Computed values

[DFT (r2SCAN)] Ru (P63/mmc), Cl trapped at a vacancy, Cl next to 9 Ru: shortest Cl-Ru distance = 2.30 Å, distance of Cl from the nearest ideal Ru site (a vacated one) = 0.55 Å